mBEEF predicts that Pd substituting for Mo in 2H-MoSe2 (space group P63/mmc) (1 in 8) (remark: doubtful) has a net spin moment of the cell of 0.375 μB and a largest spin moment on one atom of 0.534 μB. DFT (r2SCAN) gives a (100)-oriented surface of LaHfNbN3 (space group P2_1/m) (11.1 Å thick) a mean distance to the nearest neighbour of 2.195 Å, a distance between the film's outermost nuclei of 9.748 Å and a shortest distance between two atoms of 2.079 Å.